First-principles data

Formula; Symmetry; Functional; Computed energy band gap [eV]
Al6 Cr1 Hf1; No. 123; DFT (r2SCAN); 0.00